Simulation summary

formula; space group; theory; formation energy [eV per atom]
Ta2OsB2; P4/mnc; r²SCAN; -0.71
ThRhAl; P-62m; r²SCAN; -0.95
K3Ni2O4; Cmcm; r2SCAN+U; -1.33
magnesium fluorotitanate; R-3; r²SCAN; -3.77
Pm15AsSe8O48; P1; r²SCAN; -2.39
Li32Ta31SiO64; Cm; r²SCAN; -2.55
Sc6RuBi2; P-62m; r²SCAN; -0.61
AgMg8Al15O32; R-3m; r²SCAN; -3.09
VCr2Si6; C222; r²SCAN; -0.31
LiTbO2; Pnma; HSE; -3.01
RhTaO4; I41md; r²SCAN; -2.19
RbLaI4; C2/c; r2SCAN+rVV10; -1.67
YCu4Ga; Cmmm; r²SCAN; -0.32
Pb5Bi2S8; Cmcm; r²SCAN; -0.57
ErAgSn2; P4/mmm; r2SCAN+rVV10; -0.45
Pt15WSe16; Fmm2; r²SCAN; -0.29
Rh3CuAl2; P4/mmm; r²SCAN; -0.79
CuNiMnO4; Imma; r2SCAN+U; -1.36
Ge2SiAs3; C2/m; optB86b-vdW; -0.04
Rb2BaTa2O7; I4/mmm; LDA; -3.05
CuHg2GaSe4; I-4; r2SCAN+rVV10; -0.40
InAsS3; Cmc21; rev-vdW-DF2; -0.37
SrPbCdO4; P2/m; HSE; -1.50
Sc8ZnIn23; P4/mmm; r²SCAN; -0.39